DFT-r2SCAN predicts that ZnO (hexagonal, P63mc) with 6.25% As occupancy on the Zn site (2.6×10²¹ cm⁻³) (periodic array of neutral dopants, at the undoped r2SCAN lattice, site symmetry m) (remark: not checked against measurements) has a lattice strain Δc/c₀ at zero stress of -0.241 %, a strain normal to the c axis if the cell were allowed to relax of 0.639 %, a linear lattice dilation per unit dopant density of 1.31 Å³ and a calculated lattice-strain contribution to the doping-induced band gap change of -0.005 eV.
r2SCAN+rVV10 gives γ-InSe:Zn (R3m) with 3.12% of In replaced by Zn (5.3 × 10^20 cm^-3) (bulk layered crystal, periodic array of neutral dopants, site beside 3 Se and 1 In (in its layer's lower half, along z), at the undoped r2SCAN+rVV10 lattice, site symmetry 3m) (remark: not checked against measurements; another form is close in energy, and other methods may prefer it) a lattice strain Δc/c₀ at zero stress of -1.203 %, a strain normal to the c axis if the cell were allowed to relax of 0.086 %, a linear lattice dilation per unit dopant density of -6.48 Å³ and a calculated lattice-strain contribution to the doping-induced band gap change of -0.079 eV.